Within r2SCAN with HSE06's shift, amorphous Y56Si44 oxide (remark: a learned potential made the glass) is found to have a calculated Tauc band gap of 6.24 eV and a refractive index at 633 nm of 1.794.

melt-quenched amorphous Hf₀.₆₇Mg₀.₃₃Ox was studied in r2SCAN+rVV10 (remark: a learned potential made the glass), where its gravimetric density equals 7.998 g/cm³, its Young's modulus E equals 145 GPa, its average number of nearest neighbors per cation equals 5.90, its average bond length equals 2.089 Å and its ΔE_form equals -3.53 eV atom⁻¹.

amorphous Sb31As6Si6Se57 was studied in r2SCAN with HSE06's shift (remark: a learned potential made the glass), where its refractive index at 1550 nm equals 3.020.

Within DFT-r2SCAN, melt-quenched amorphous Ge₀.₃Se₀.₃Te₀.₂₉Sn₀.₁₁ (remark: a learned potential made the glass) is found to have a DC dielectric constant of 27.3.

amorphous Si86Mg14 oxynitride with 69% N was studied in DFT-r2SCAN (remark: a learned potential made the glass), where its DC dielectric constant equals 8.26.

Within DFT-r2SCAN, melt-quenched amorphous Si₀.₈₉Mg₀.₁₁Ox (remark: a learned potential made the glass) is found to have an energy of formation per atom of -2.893 eV atom⁻¹.

amorphous In82Zn12Ga6 oxide was studied in DFT-r2SCAN (remark: a learned potential made the glass), where its DC dielectric constant equals 15.3.

Within DFT-r2SCAN, amorphous Ge33Te61Se6 (remark: a learned potential made the glass) is found to have a DC dielectric constant of 29.4.

Within r2SCAN with HSE06's shift, melt-quenched amorphous As₀.₄₈Se₀.₃₇Ga₀.₀₈In₀.₀₇ (remark: a learned potential made the glass; this method failed a lab check: Tauc gap, between like materials) is found to have a calculated Tauc band gap of 1.20 eV.